At the PBE+D3 level, a (11-20) slab of rhombohedral CsGeBr3 (space group R3m) (4.0 Å thick layer) (remark: doubtful: it includes the strain energy of another functional's geometry) shows a surface energy of 0.20 J/m2.
At the r2SCAN level, a (110) slab of CsCl-type NiBe (5.5 Å thick layer) shows a surface energy of 2.54 J/m2.
According to PET-OMat-S (machine-learned potential), the (100) surface of WRuN (space group P4/nmm) (4.2 Å film) has a surface energy of 2.14 J/m2.
At the PET-OMat-S (machine-learned potential) level, the (100) surface of FeCoB2 (space group Pmn21) (9.0 Å film) shows a surface energy of 2.98 J/m2.
According to SevenNet-0 (machine-learned potential), a (010) slab of BaCuF4 (barium copper fluoride) (space group Cmc21) (14.3 Å thick layer) has a surface energy of 0.27 J/m2.
According to PBE, the (11-20) surface of Pb4SnSe5 (space group R-3m) (4.3 Å film) (remark: doubtful: it includes the strain energy of another functional's geometry) has a surface energy of 0.18 J/m2.
At the rigid-ion Morse (force field) level, the (110) surface of SnGeO4 (space group I41md) (4.7 Å film) shows a surface energy of 1.96 J/m2.
According to PBE, a (110) slab of L1₀-ordered AgAu (10.3 Å thick layer) has a surface energy of 0.86 J/m2.
According to RPBE, a (11-20) slab of GaInAsSb (space group R3m) (6.6 Å thick layer) (remark: doubtful: it includes the strain energy of another functional's geometry) has a surface energy of 0.25 J/m2.
At the PET-OMat-S (machine-learned potential) level, a (10-10) slab of VMoAs2 (vanadium molybdenum arsenide) (space group P-3m1) (8.6 Å thick layer) shows a surface energy of 1.12 J/m2.
At the PBE level, a (010) slab of CuAl3 intermetallic (space group C2/m) (8.3 Å thick layer) (remark: doubtful: it includes the strain energy of another functional's geometry) shows a surface energy of 0.95 J/m2.
According to PBE+D3(BJ), a (100) slab of rutile SnO2 (space group P42/mnm) (4.8 Å thick layer) (remark: doubtful: it includes the strain energy of another functional's geometry) has a surface energy of 1.44 J/m2.
According to WC, a (111) slab of L12 Zn3Ti (space group Pm-3m) (4.5 Å thick layer) (remark: doubtful: it includes the strain energy of another functional's geometry) has a surface energy of 1.42 J/m2.
At the PET-MAD-S 1.6 (machine-learned potential) level, the (110) surface of HfSnS4 (space group Imma) (10.3 Å film) shows a surface energy of 0.52 J/m2.
At the LDA level, a (100) slab of ThCr2Si2-type Co2ScSi2 (3.7 Å thick layer) (remark: doubtful: it includes the strain energy of another functional's geometry) shows a surface energy of 2.46 J/m2.
According to LDA, a (010) slab of CsGaSe3 (cesium gallium selenide) (space group P21/c) (6.4 Å thick layer) (remark: doubtful: it includes the strain energy of another functional's geometry) has a surface energy of 0.17 J/m2.
According to r2SCAN, the (110) surface of zinc-blende GaP (space group F-43m) (9.6 Å film) has a surface energy of 0.92 J/m2. Measurements on the (110) surface of GaP (F-43m) find a surface energy of 1.9 J/m² (zinc-blende, (110) face).
According to RPBE, the (001) surface of PdSe2 (space group Pa-3) (9.2 Å film) (remark: doubtful: it includes the strain energy of another functional's geometry) has a surface energy of -0.18 J/m2.
At the MEAM (force field) level, a (110) slab of L10 CuNi (3.5 Å thick layer) shows a surface energy of 1.57 J/m2.
At the MACE-MPA-0 (machine-learned potential) level, the (110) surface of B2 ScRh (space group Pm-3m) (6.8 Å film) shows a surface energy of 1.54 J/m2.
According to PW91, a (11-20) slab of Ga2AlSb3 (gallium aluminum antimonide) (space group P3m1) (6.6 Å thick layer) (remark: doubtful: it includes the strain energy of another functional's geometry) has a surface energy of 0.53 J/m2.
At the SevenNet-l3i5 (machine-learned potential) level, a (001) slab of HfTi2N3 (hafnium titanium nitride) (space group Immm) (18.3 Å thick layer) shows a surface energy of 2.40 J/m2.
At the WC level, the (110) surface of Cu (space group Fm-3m) (7.5 Å film) (remark: doubtful: it includes the strain energy of another functional's geometry) shows a surface energy of 1.87 J/m2. Experiment gives Cu (Fm-3m) a mean surface energy of 1.65 J/m² (solid-vapour).
At the PBEsol level, a (11-20) slab of Ni2PAs (space group P-6m2) (5.2 Å thick layer) shows a surface energy of 1.31 J/m2.
According to MACE-MPA-0 (machine-learned potential), the (10-11) surface of Ag4Al (space group R-3m) (5.0 Å film) has a surface energy of 0.77 J/m2.
At the PBEsol level, a (10-10) slab of ZnTe (zinc telluride) (space group P6422) (9.9 Å thick layer) shows a surface energy of 0.34 J/m2. When ZnTe (F-43m) is measured, the surface energy is 0.56 J/m² ((110) face, fracture energy, fracture experiments).
At the BLYP level, a (010) slab of Ca2PtZn intermetallic (space group Amm2) (8.5 Å thick layer) shows a surface energy of 0.77 J/m2.
At the r2SCAN level, a (100) slab of Li2Sn5 intermetallic (space group P4/mbm) (10.2 Å thick layer) (remark: doubtful: it includes the strain energy of another functional's geometry) shows a surface energy of 0.49 J/m2.
At the MACE-MPA-0 (machine-learned potential) level, a (001) slab of Sc5N4P (space group I4/m) (9.5 Å thick layer) shows a surface energy of 0.92 J/m2.
At the MS2 level, a (010) slab of Ge3SSeTe (space group Cm) (10.0 Å thick layer) (remark: doubtful: it includes the strain energy of another functional's geometry) shows a surface energy of 0.30 J/m2.
At the LDA (VWN) level, the (110) surface of zinc-blende GaAs (space group F-43m) (10.1 Å film) (remark: doubtful: it includes the strain energy of another functional's geometry) shows a surface energy of 0.80 J/m2. When it is measured, the surface energy is 0.86 J/m² (zinc-blende, (110) face).
At the PBEsol level, a (100) slab of TiSnO4 (titanium tin oxide) (space group I-4m2) (5.8 Å thick layer) shows a surface energy of 0.76 J/m2.